DFT results

C21H13BF2N2S (P-1)
functional: r2SCAN+rVV10
ΔE$_f$: -0.2 eV/atom

Ba$_2$PtF$_6$ (barium platinum fluoride) (#64)
functional: r2SCAN
ΔE$_f$: -3.2 eV/atom

VCoB$_2$ (vanadium cobalt boride) (#62)
functional: r2SCAN
ΔE$_f$: -0.5 eV/atom

Sr$_3$Ce$_2$HfAs$_6$ (strontium cerium hafnium arsenide) (#12)
functional: r2SCAN+rVV10
ΔE$_f$: -1.4 eV/atom